DFT results

With LAK on r²SCAN geometries, we obtain for an O atom (neighbours Zn at 1.98 Å (which has 4 O), Zn at 1.99 Å (5 O), In at 2.04 Å (4 O), Zn at 2.18 Å (4 O); 3.21 Å from the defect) at an O vacancy (charge +2; the missing O was bonded to 2 In and 1 Ga; nearest metals Ga at 1.9 Å, In at 2.4 Å, In at 2.6 Å, Ga at 3.5 Å and Ga at 3.5 Å) in melt-quenched amorphous InGaZnO$_4$ (quench rate 270 K/ps) (remark: such values missed their lab check; a learned potential made the glass) a quadrupole coupling C_Q of ¹⁷O of -3.52 MHz and a field-gradient asymmetry η of 0.67.